First-principles data

| Compound | Case | Method | Mean static dielectric constant at fixed strain | Minimum principal value of the static relative permittivity tensor at fixed strain | Intermediate principal static κ at fixed strain | Largest principal static ε$_r$ at constant strain |
|---|---|---|---|---|---|---|
| vacancy-compensated Be-doped HfO$_2$ (monoclinic, P21/c) with 9.38% Be on cation sites and 4.69% vacancies on O sites | fully relaxed Hf$_{29}$Be$_3$O$_{61}$ supercell, one special quasi-random structure | r2SCAN | 16.2 | 14.3 | 16.8 | 17.6 |